Calculated properties

crystal  symmetry  case  lab value  theory  formation energy [eV/atom]
ZrV2O6  Cm  -  -  r2SCAN+U  -2.86
Ba0.381Pb0.619TiO3  P4mm  random alloy  -  r2SCAN  -2.87
minyulite (KAl2(PO4)2F·4H2O)  -  -  -  r2SCAN+rVV10  -2.11
GaSb0.756P0.244  F-43m  random alloy  -  r2SCAN+rVV10  -0.24
Gd0.75Y0.25TaO4  C2/c  random alloy  -  r2SCAN  -3.52
Sc4SbTe4  C2/m  -  -  r2SCAN+rVV10  -1.38
rutile SnO2  P42/mnm  -  formation enthalpy = -138.8 kcal/mol (rutile)  r2SCAN  -1.87
Ti0.476Hf1.524Cu  I4/mmm  random alloy  -  r2SCAN  -0.13